Computed values

Compound; Symmetry; System; Theory; Remark; Result
Y2Co17; No. 166; neutral vacant Y site, Co-rich environment, 38 atoms per supercell; SevenNet-0 (machine-learned potential); -; formation energy 2.97 eV
BaAu6Si8; No. 148; substitutional Ga on the Si site (6-fold site), site fraction 1/16; rev-vdW-DF2; -; electronic DOS in a window of about ±0.4 eV centered on the Fermi energy 0.372 states/eV per atom
Y4BiS3; No. 65; -; r²SCAN; -; "cell parameter a 8.169 angstrom; length of lattice vector b 11.48 angstrom; lattice parameter c 4.036 angstrom; D_calc 5.798 g cm⁻³; mean nearest-neighbour distance 2.796 angstrom; mean interatomic distance between sulfur and its 6 nearest neighbouring atoms 2.824 angstrom"
HfMn; Fd-3m; Y substituting for Hf, 1 in 12; PBEsol; doubtful; substitutional energy 1.08 eV